DFT results

Crystal	Case	Theory	Remark	log10 of the uptake selectivity for Ru(0001) over HfO2 (ratio of rates) at 150 °C	log10 of the uptake selectivity for Ru(0001) over HfO2 (ratio of rates) at 250 °C
bare Ru(0001) versus amorphous HfO2 with 6.7 OH per nm²	initial uptake of trichloro(cyclopentadienyl)hafnium after the inhibitor bis(dimethylamino)dimethylsilane (100 Pa; a layer with a one-molecule gap in each cell wherever it stays), precursor at 10 Pa	transition-state theory on optB88-vdW//r²SCAN+rVV10 (no better than guessing on published processes)	r2SCAN+rVV10 missed its lab check on sticking probabilities; first steps on ideal surfaces, not a film's selectivity; one patch of a glass that a learned potential made; this approach missed its lab check on selectivity; uptake on HfO2 may be too high; uptake on Ru(0001) may be too high	0.0	0.0